{"compound": "low-cristobalite SiO₂(101) (single-silanol coverage: 4.9 nm⁻²)", "system": "band of the bend of OH bonded to Hf (the higher in wavenumber of 2 such; one mode per cell) at the reacting site after the step Hf-O-H* + SiMe3(NMe2) → Hf-O-SiMe3* + HNMe2 (earlier: HfCl4 binds at O-H and loses Cl as HCl, then H2O replaces the grafted group's Cl with OH, releasing HCl (three times)), 1.6 nm² cell", "method": "rev-vdW-DF2", "remark": "such values missed their lab check in r2SCAN+rVV10; another conformer than in r2SCAN+rVV10; the product may have lower forms; less sure, as it couples to atoms that were held", "harmonic wavenumber [cm-1]": 715}